Simulation summary

1. Si dangling bond back-bonded to three N atoms near the interface of Si3N4 on the polar faces of GaN, 1.0 Å into the amorphous Si3N4 from interface 2, the N face, (000-1), of GaN against Si3N4, total charge 0, reaction: Si• + HF → Si-F + H: HSE06 (remark: one path at one site in one model; not checked against measurements) ΔE of reaction, isolated reactants to isolated products -0.65 eV
2. bare C-type (bixbyite) In2O3(111), etch step *OH + *OH → *O + H2O(g) (H2O forming from OH and a neighbouring OH; once the site has reacted with 2 HBr), 1.78 nm² surface cell: HSE06-D3(BJ)//r²SCAN+rVV10 (remark: not checked against measurements; the initial surface may have a lower form) reaction energy for infinitely separated products 2.65 eV
3. one excess Ir atom in hydrogenated a-SiN at 20 at.% H, q = +1, mean over supercells: r²SCAN+rVV10 on r²SCAN geometries (remark: not checked against measurements; the glass is a bond-switching model; a lower path may be missing) barrier to diffuse 10 Å from its lowest-energy site 4.24 eV
4. interstitial H in amorphous In-Ga-Zn oxide (In:Ga:Zn = 10:1:1), 177-atom sample no. 5: DD-PBE0 + transition-state theory with r²SCAN prefactors (remark: a learned potential made the glass; the activation energy is too high, to judge by measurements) log₁₀(D / cm² s⁻¹) in charge state +1 at 100 °C -18.5, log₁₀(D / cm² s⁻¹) in charge state +1 at 200 °C -14.8, log₁₀(D / cm² s⁻¹) in charge state +1 at 300 °C -12.4
5. baddeleyite (zirconia), Si_Zr-Al_Zr, most favourable atomic arrangement for each defect charge: r²SCAN (remark: not checked against measurements) algebraically smallest eigenvalue of Pij, the elastic dipole tensor, in the -1 charge state with EF at the valence-band edge (positive if the crystal expands) -20.1 eV, intermediate principal value of the elastic dipole tensor (positive = expansive) for charge state -1, Fermi level at the VBM -6.6 eV, highest principal component of the elastic dipole tensor, P_max (charge state -1, Fermi level at the valence band maximum, positive for expansion of the host) 4.9 eV
6. gaseous WOF2, name: difluorooxotungsten: binary-encounter-Bethe (BEB) theory on G0W0 levels//ωB97X-D3(BJ) (remark: not checked against measurements) Maxwellian EII rate coefficient at kT_e = 2 eV 2.4e-16 m³/s, Maxwellian EII rate coefficient at kT_e = 3 eV 1.7e-15 m³/s, Maxwellian EII rate coefficient at kT_e = 5 eV 9.9e-15 m³/s, Maxwellian EII rate coefficient at kT_e = 10 eV 5.1e-14 m³/s
7. interstitial oxygen in amorphous indium gallium zinc oxide (In:Ga:Zn = 4:2:3), site-averaged value: HSE06 (relaxed in HSE06) (remark: a learned potential made the glass; not checked against measurements; it may sooner change its charge at most sites; a lower hop is often missed) lowest single-hop barrier (charge 0, the O-O bond passes to another pair of O) 1.37 eV
8. rhombohedral perovskite lanthanum aluminate, Ge_i, in the lowest-lying minimum on its diffusion path: PBEsol (remark: rough, as the host's stress is far from linear; depends on the cell's size; a rival form or path lies close; not checked against measurements) lowest principal elastic dipole moment at charge 0 (positive sign: defect expands the lattice) 24.8 eV, middle principal value of the elastic dipole tensor Pij at q = 0 (positive = expands the crystal) 31.7 eV, P1 in the 0 charge state (elastic dipole principal values ordered P1 ≥ P2 ≥ P3, positive for dilatation of the crystal) 39.4 eV